Compound, Symmetry, Functional, Result
tetragonal GaSnS₂, "I4/mcm, #140", r2SCAN, interband ε2 (3 eV) 3.9; interband ε2 (5 eV) 11
tetragonal La₃Ru₂Au, "P4/mmm, #123", r2SCAN, colour CIELAB (L*) 79; colour CIELAB (a*) -1; colour CIELAB (b*) -1; colour CIELAB (C*) 1
monoclinic Ni₂ZrTe₃, "C2/m, #12", r2SCAN, nearest neighbours (Ni–Te) 2.53 Å; nearest neighbours (Zr–Te) 2.79 Å
orthorhombic Sr₂YCo₂GaO₇, "Ima2, #46", r2SCAN+U, mean Bader basin volume (Sr) 16.4 Å³; mean Bader basin volume (Y) 12.3 Å³; mean Bader basin volume (Co) 10.1 Å³; mean Bader basin volume (Ga) 9.5 Å³; mean Bader basin volume (O) 14.1 Å³
Rh2SbTe2, P63/mmc, r2SCAN+rVV10, reflectance (450 nm) 47 %; reflectance (550 nm) 52 %; reflectance (633 nm) 59 %; reflectance (650 nm) 61 %
monoclinic KBe₂ScF₈, "C2/m, #12", r2SCAN + spin-orbit coupling, valence spin splitting 0.00 meV; valence spin splitting coefficient α 0.00 eV Å; conduction spin splitting 0.00 meV; conduction spin splitting coefficient α 0.00 eV Å
La2TiIr4Ga3, P-4m2, r2SCAN, plasma frequency 2.66 eV; rms Fermi velocity 3.10 ×10⁵ m/s; resistivity times mean free path 22.5 ×10⁻¹⁶ Ω m²; lowest plasma frequency 1.99 eV; highest plasma frequency 2.94 eV; resistivity times mean free path along best axis 18.9 ×10⁻¹⁶ Ω m²
hexagonal Mo₂Fe₃Ni, "P6₃/mmc, #194", r2SCAN, plasma frequency 2.64 eV; rms Fermi velocity 1.78 ×10⁵ m/s; resistivity times mean free path 13.7 ×10⁻¹⁶ Ω m²; lowest plasma frequency 2.11 eV; highest plasma frequency 2.87 eV; resistivity times mean free path along best axis 12.0 ×10⁻¹⁶ Ω m²
tetragonal Y₄Ni₃Ga₁₆, "P4/mmm, #123", r2SCAN, states at the Fermi level per eV per atom of its element (Y 4d) 0.32; states at the Fermi level per eV per atom of its element (Ni 3d) 0.41; states at the Fermi level per eV per atom of its element (Ga 4s) 0.079; states at the Fermi level per eV per atom of its element (Ga 4p) 0.17
cubic CuCo₄GaSe₈, "F-43m, #216", r2SCAN, nearest neighbours (Co–Se) 2.36 Å; nearest neighbours (Cu–Se) 2.41 Å; nearest neighbours (Ga–Se) 2.42 Å
triclinic Li₈Fe₄O₁₁, "P1, #1", r2SCAN+U, mean Bader charge (Li) 0.90 e; mean Bader charge (Fe) 1.86 e; mean Bader charge (O) -1.33 e
Cu2CdO4, I41/amd, r2SCAN, energy above hull 76 meV/atom; cohesive energy 3.68 eV/atom; density 5.88 g/cm³